First-principles data

1. non-crystalline Ga2O3, Ga atom (bonded to 4 O; to 5 O without the defect; 3.81 Å from the defect) at an O vacancy (charge 0; the missing O was bonded to 3 Ga; nearest metals Ga at 1.6 Å, Ga at 1.6 Å, Ga at 3.0 Å, Ga at 3.1 Å and Ga at 3.8 Å): LAK on r²SCAN geometries (remark: such values missed their lab check; a learned potential made the glass) quadrupole coupling C_Q of ⁷¹Ga -25.7 MHz
2. low-density amorphous InGaZnO4 (5.53 g/cm³), Ga atom (bonded to 4 O; 3.05 Å from the defect) at an O vacancy (charge +2; the missing O was bonded to 3 Ga and 1 Zn; nearest metals Ga at 2.1 Å, Zn at 2.3 Å, Ga at 2.4 Å, Ga at 2.4 Å and Ga at 3.1 Å): HSE06 on r²SCAN geometries (remark: such values missed their lab check; a learned potential made the glass) quadrupole coupling C_Q of ⁷¹Ga 15.6 MHz
3. amorphous In-Ga oxide (In:Ga = 1:1), Ga atom (bonded to 4 O; 2.80 Å from the defect) at interstitial H (charge -1; as a hydroxyl; nearest metals In at 2.4 Å, In at 2.5 Å, Ga at 2.8 Å, In at 2.9 Å and In at 3.0 Å): r²SCAN (remark: such values missed their lab check; a learned potential made the glass; it may ionize in a larger cell; metals trap two of the electrons, and in HSE06 such forms are almost never as stable as charge +1; includes a lasting rearrangement of the glass) quadrupole coupling C_Q of ⁷¹Ga -12.4 MHz, field-gradient asymmetry η 0.71
4. In-Ga-Zn oxide (amorphous, 1:3:2 metal atomic ratio), Ga atom (bonded to 4 O; 2.74 Å from the defect) at interstitial H (charge -1; as a hydroxyl; nearest metals Ga at 2.4 Å, Zn at 2.5 Å, Zn at 2.5 Å, Zn at 2.7 Å and Ga at 2.7 Å): r²SCAN (remark: such values missed their lab check; a learned potential made the glass; metals trap two of the electrons, and in HSE06 such forms are almost never as stable as charge +1; includes a lasting rearrangement of the glass; the sign means little, as η is near 1) quadrupole coupling C_Q of ⁷¹Ga -10.8 MHz, field-gradient asymmetry η 0.97
5. amorphous gallium zinc oxide with an atomic Ga:Zn ratio of 1:1, Ga atom (bonded to 4 O; 3.62 Å from the defect) at interstitial H (charge -1; as a hydroxyl; nearest metals Zn at 2.5 Å, Ga at 2.6 Å, Zn at 2.6 Å, Zn at 2.6 Å and Zn at 2.6 Å): r²SCAN (remark: such values missed their lab check; a learned potential made the glass; it may ionize in a larger cell; metals trap two of the electrons, and in HSE06 such forms are almost never as stable as charge +1; includes a lasting rearrangement of the glass) quadrupole coupling C_Q of ⁷¹Ga -4.9 MHz, field-gradient asymmetry η 0.77